Formula, Space group, System, Theory, Remark, Result
"F_i at the asymmetric 70° GB (10 6̄ 4̄ 1)/(8 6̄ 2̄ 9̄), hcp Ru", -, "79 sites prescreened with a machine-learned potential, this one at rank 1 from the most stable, 0.99 solute atoms per square nanometre", DFT (r2SCAN), the solute changed the boundary's structure, shortest F-Ru distance 2.14 Å; Bader charge of the F solute -0.72 e; Voronoi volume of the F solute 13.2 Å³
gas-phase reaction IrI2 → IrI + I, -, -, r²SCAN-D4//PBE0-D3(BJ), not checked against measurements; spin-orbit coupling is treated only roughly, bond dissociation enthalpy at 298 K 300.2 kJ/mol
wet-etch step in which aqueous HF₂⁻ breaks the Si-O bond of the SiO₂ cluster model Si(OH)₃-OSiH₃, -, "2 additional explicit H₂O, etchant at 1 mol L⁻¹, associative reaction path", r²SCAN-D4/SMD//B3LYP-D4, this method missed its lab check, "Gibbs energy of the reactant complex relative to the separated reactants (25 °C) -6.3 kJ/mol; Gibbs energy of the first transition state relative to the separated reactants (Si-F forms, 25 °C) 40.4 kJ/mol; Gibbs energy of the first intermediate relative to the separated reactants (adduct, 25 °C) 22.8 kJ/mol; Gibbs energy of the second transition state relative to the separated reactants (H transfer, 25 °C) 29.4 kJ/mol; Gibbs energy of the second intermediate relative to the separated reactants (adduct, 25 °C) 29.2 kJ/mol; Gibbs energy of the third transition state relative to the separated reactants (Si-O breaks, 25 °C) 36.8 kJ/mol"
wurtzite CoO(0001) with 5.7 bridging OH per nm² (a model of cobalt's native oxide), -, "reaction C6H6N* + H* → aniline at a full inhibitor layer of aniline (bound by aniline + OH* → C6H6N* + H2O; 3.6 per nm²), 1.40 nm² cell", transition-state theory on HSE06-D3(BJ)//r²SCAN+rVV10, r2SCAN+rVV10 missed its lab check on layers' densities and losses; a lower path may exist; other bonds change too, "log10 of the net rate per site in s⁻¹, ignoring competing reactions (150 °C) -8.9; log10 of the net rate per site in s⁻¹, ignoring competing reactions (250 °C) -3.7; log10 of the net rate per site in s⁻¹, ignoring competing reactions (350 °C) -0.3; log10 of the net rate per site in s⁻¹, ignoring competing reactions (450 °C) 2.2"
the gas-phase reaction AuCl(vtms) → AuCl + SiMe3(vinyl), -, vtms: vinyltrimethylsilane, ωB97M-V//PBE0-D3(BJ), this method missed its lab check, bond dissociation enthalpy at 298 K 201.4 kJ/mol; Gibbs energy of reaction at 298 K and 1 bar 153 kJ/mol; Gibbs energy of reaction at 500 K and 1 bar 119 kJ/mol; Gibbs energy of reaction at 700 K and 1 bar 84 kJ/mol
pristine RuAl(110), -, "O atom (bonded to C, and to Ru of the surface; one of 4 alike) of intact adsorbed Cr(CO)6, at a coverage of 1.00/nm²", r²SCAN ΔSCF on r²SCAN+rVV10 geometries, "its lab check passed, but had no case like this; at best metastable, as a reacted form is lower", "core-level O 1s binding energy (from the Fermi level, calibrated to one measured line) 530.84 eV"
copper dialuminide (CuAl₂), "I4/mcm, #140", "freestanding (110) thin film (t = 0.57 nm), 5 atomic planes, both surfaces truncated at the Al plane 1.35 Å above the next Al plane, ordered array of 4.9 N adatoms per nm² on the upper surface", DFT (r2SCAN), this method missed its lab check on elements' work functions, work function (mean of the top and bottom faces) 4.30 eV
F⁻ loss from gaseous GeF₄(thf) upon electron attachment to leave GeF₃(thf), -, thf: tetrahydrofuran, ωB97M-V//ωB97X-D3(BJ), not checked against measurements, thermochemical threshold energy at 0 K 1.90 eV
an N dangling bond (backed by three Ga) near the interface of Al2O3 on Al0.25Ga0.75N(0001), -, "1.2 Å into the Al0.25Ga0.75N from interface 2, the N face, (000-1), of Al0.25Ga0.75N against Al2O3", DFT (r2SCAN), one site in one model; shallow levels aren't counted, stable charge with the Fermi level at the VBM of Al0.25Ga0.75N 0.00 e; stable charge with the Fermi level at the CBM of Al0.25Ga0.75N -1 e
gas-phase ligand-exchange reaction ZrCl₄ + Si₂H₆ → ZrHCl₃ + SiH₃SiH₂Cl, -, -, PW6B95-D3(BJ)//ωB97X-D3(BJ), not checked against measurements, reaction enthalpy at 298 K 115.7 kJ/mol
neutral F atom interacting with a neutral Zr atom in vacuum, -, "lowest state found, referenced to the free atoms", scalar-relativistic MP2, not checked against measurements, interaction energy (1.3 Å apart) 5.045 eV; interaction energy (1.4 Å apart) -0.214 eV; interaction energy (1.5 Å apart) -3.444 eV; interaction energy (1.6 Å apart) -5.284 eV
asymmetric 48.6° grain boundary (2 -5 0)/(-14 -1 8) (Σ87) in fluorite CoSi2, -, -, DFT (PBEsol), not checked against measurements, grain boundary energy 1.32 J/m²
"amorphous mixed oxide of indium, gallium and zinc in the atomic proportions 1:1:2", -, O atom (of those within 4 Å) whose 1s level changes most at an O vacancy (charge +2), HSE06 ΔSCF on r²SCAN geometries, not checked against measurements; a learned potential made the glass; some sites aren't minima in HSE06; most sites include a lasting rearrangement of the glass, scatter (1σ) of the core-level O 1s binding-energy shift (over 19 sites) 0.57 eV
180° DW on (101̄0) in wurtzite-type Zn₀.₈₃₃Ca₀.₁₆₇O, -, "IDB* zigzag inversion boundary, a single random decoration of 216 lattice sites", r²SCAN+rVV10, not checked against measurements, wall energy 146 mJ/m²
an O vacancy holding two H in amorphous In-Ga-Zn oxide (In:Ga:Zn = 1:3:2), -, mean over sites, r²SCAN + transition-state theory, a learned potential made the glass; not checked against measurements, "log10 of the lowest-barrier hop's rate per second (charge 0, from two H on metals to H2, at 100 °C) -3.1; log10 of the lowest-barrier hop's rate per second (charge 0, from two H on metals to H2, at 250 °C) 1.7; log10 of the lowest-barrier hop's rate per second (charge 0, from two H on metals to H2, at 400 °C) 4.4"
shorted metal-ferroelectric-metal structure of Pca2_1 Hf₀.₅Zr₀.₅O₂(111) with Ru(0001) as top and bottom electrodes, -, "6 cation planes thick, ordered alloy, hcp Ru strained to fit the film, abrupt single-domain model, polarization counted from cubic fluorite, polarized from bottom to top, with one O vacancy just under cation plane 6 from the bottom (by its place in the cubic fluorite), on a site that is threefold in the bulk, one per 45 Å², neutral cell, planes counted from the interface that the polarization points away from", r²SCAN+rVV10, not checked against measurements, out-of-plane polar cation-anion offset in cation plane 1 0.13 Å; out-of-plane polar cation-anion offset in cation plane 2 0.16 Å; out-of-plane polar cation-anion offset in cation plane 3 0.15 Å; out-of-plane polar cation-anion offset in cation plane 4 0.15 Å; out-of-plane polar cation-anion offset in cation plane 5 0.14 Å; out-of-plane polar cation-anion offset in cation plane 6 0.42 Å
"loss of one Cl atom from adsorbed Al(CH₃)₂Cl to the surface, forming Al(CH₃)₂* and Cl*, on Al-terminated Al₃Ta(110)", -, -, RPBE//rev-vdW-DF2, the saddle is mainly another motion than the bond's breaking, activation barrier from the adsorbed reactant 0.52 eV; energy of the transition state relative to the gas-phase reactant -0.11 eV
Si–Si bond scission by HF₂⁻ in water for the silicon model cluster Si(SiH₃)₂(OH)–SiH₃, -, "2 additional explicit H₂O, etchant at 1 mol L⁻¹, associative reaction path", ωB97M-V/C-PCM//B3LYP-D4, this method missed its lab check, "Gibbs energy of the reactant complex relative to the separated reactants (25 °C) 18.4 kJ/mol; Gibbs energy of the first transition state relative to the separated reactants (Si-F forms and 2 H transfers, 25 °C) 58.1 kJ/mol; Gibbs energy of the first intermediate relative to the separated reactants (adduct, 25 °C) 34.3 kJ/mol; Gibbs energy of the second transition state relative to the separated reactants (Si-Si breaks, 25 °C) 70.4 kJ/mol; Gibbs energy of the second intermediate relative to the separated reactants (with the bond broken and a new group on the center, 25 °C) 63.3 kJ/mol; Gibbs energy of the product complex relative to the separated reactants (25 °C) -94.7 kJ/mol"
"hydroxylated ZrO₂(1̄11) in the monoclinic phase, with 4.5 bridging OH/nm²", -, "tetrakis(dimethylamido)hafnium adsorbed on a full inhibitor layer of (dimethylamino)trimethylsilane (bound by SiMe3(NMe2) + H* → SiC3H9* + C2H7N; 3.0 per nm²), surface cell area 1.33 nm²", transition-state theory on ωB97M-V//r²SCAN+rVV10, not checked against measurements; with estimated vibrations, log10 of the rate constant of molecular desorption in s⁻¹ (150 °C) 11.1; log10 of the rate constant of molecular desorption in s⁻¹ (250 °C) 12.6
amorphous In-Ga oxide (In:Ga = 3:1), -, "Ga atom (bonded to 4 O at 1.81 to 1.90 Å) (the lower in coupling of 2 such), defect-free, quenched sample 2", HSE06 on r²SCAN geometries, such values missed their lab check; a learned potential made the glass, quadrupole coupling C_Q of ⁷¹Ga -11.8 MHz
Os₂Al₃-type Ru₂Al₃(110) / 3.2 O atoms nm⁻² / Os₂Al₃-type Ru₂Al₃(110), -, "stacking from bottom to top, close-packed rows parallel", DFT (r2SCAN), an idealized interface, mean Bader charge of the interlayer's O atoms -1.73 e; shortest O-Al distance 1.74 Å; shortest O-Ru distance 2.03 Å
OH-terminated amorphous SiO₂ (4.1 OH nm⁻²), -, "C atom (in C4H11OSi; bonded to 3 H and C) of the adsorbed product of the step O-H* + SiMe3(OEt) → O-SiMe2(OEt)* + CH4, at a coverage of 0.69/nm²", HSE06 ΔSCF on r²SCAN+rVV10 geometries, "not checked against measurements; one small patch, and a learned potential made the glass; the surface is metastable, as it has a lower form; the product may have lower forms", core-level C 1s binding-energy shift (relative to C bonded to 3 H and C in gaseous SiMe3(OEt)) -0.07 eV
4H-SiC, P63mc, "B on C's site next to B on C's site, 4H polytype, charge +1, spin 1/2, on the quasi-cubic site of C and the quasi-cubic site of C, about C1 symmetry, nucleus: Si with 3 C at 1.88 to 1.89 Å and 1 B at 1.95 Å, 3.46 Å from the atom with the most spin", PBEsol on HSE06 geometries, probably depends on the cell's size; the isotropic part lacks core polarization, isotropic ²⁹Si hyperfine coupling a 5.11 MHz; axial ²⁹Si hyperfine coupling b (A∥ = a + 2b) -3.17 MHz
step in which adsorbed NH₃ and adsorbed F react to give adsorbed NH₂ and adsorbed HF on Ni/Si-terminated NiSi(111), -, -, r²SCAN+rVV10//rev-vdW-DF2, the same calculation in rev-vdW-DF2 missed its lab check; the top lies below the separated reactants or products, activation barrier from the separately adsorbed reactants 1.70 eV